| Formula | Symmetry | System | Functional | Remark | Result |
|---|---|---|---|---|---|
| HfVS4 | No. 12 | - | PBE+D3(BJ) | - | lattice constant a 12.69 Å; lattice constant b 3.413 Å; lattice constant c 5.926 Å |
| BPS4 | I-4 | - | DFT (PBEsol) | - | energy of formation -0.33 eV/atom |
| TiNbO4 | Cmmm | (010) surface, 10.2 Å film | WC | - | density of states within about 0.2 eV of the Fermi level 0.586 states/eV per atom |
| ordered HfTe0.5Se1.5 | - | 2D form | DFT (PBE) | doubtful: differences from other cells or methods may come from unequal k-meshes, smearings or other settings | mean in-plane Young's modulus of the sheet 57.23 N/m |
| ordered Sn0.5Ge0.5Se0.5Te0.5 | No. 26 | 2D form, 1 monolayer | rev-vdW-DF2 | - | theoretical smallest direct gap 0.957 eV |
| LiCo3Fe3Si2Ge2 | R3m | - | rSCAN | - | density of states within about 0.4 eV of the Fermi level 0.602 states/eV per atom; spin polarisation near the Fermi level -38.61 %; largest spin moment on one atom 2.399 μB |
| ordered Sn0.5Ge0.5S0.5Se0.5 (110) surface | No. 26 | t_film = 5.8 Å | DFT (PBE) | doubtful: it includes the strain energy of another functional's geometry | surface energy 0.19 J/m2 |
| Bi2SSeTe | No. 160 | - | SevenNet-l3i5+D3(BJ) (machine-learned potential) | without LO-TO splitting | top optical phonon 201 cm-1 |
| rock-salt HfN (001) surface | - | t_film = 9.1 Å | RPBE | - | density of states within about 0.2 eV of the Fermi level 0.420 states/eV per atom |
| Y2O3 (0001) surface | No. 167 | t_film = 15.2 Å | DFT (LDA) | - | ionization energy 3.83 eV |
| HfIr3 | No. 221 | neutral point defect V_Hf, cell size N_atoms = 32 | DFT (PBE) | - | mean outward shift of the defect site's first shell of neighbours -0.080 Å; largest shift of a host atom 0.080 Å |
| Sn2CGe | No. 115 | neutral point defect C_Ge, 32-atom cell, μ_i = μ_i(pure element) | DFT (PBE) | - | defect formation energy 1.38 eV |